Computed values

- BiSbTe3 (P2/m): r²SCAN+D3(BJ) cell parameter a 7.522 Å, b lattice parameter 4.333 Å, cell length c 10.71 Å, density ρ 6.985 g/cm³, avg. NN distance rNN 3.047 Å, conventional unit cell angle β 103.6 deg
- LuScO3 (P3m1): DFT (LDA) cell parameter a 3.428 Å, cell length c 5.506 Å